formula & case & theory & remark & log₁₀ of the forward rate constant k$_f$ (s⁻¹) at 200 °C & log₁₀ of the forward rate constant k$_f$ (s⁻¹) at 300 °C & log₁₀ of the forward rate constant k$_f$ (s⁻¹) at 400 °C & log10 of the reverse rate constant in s⁻¹ at 300 °C, per site at unit coverages \\
\hline
reaction Ru(tmm)* → Ru(CH2C(CH)CH2)* + H* on Ru(0001) precovered with 11.8 O per nm² & 1.02 nm² cell, tmm: trimethylenemethane & harmonic transition-state theory on RPBE//rev-vdW-DF2 & the layer rearranges into a higher form than its reference, and a lower one may exist & -7.0 & -3.6 & -1.2 & 8.4 \\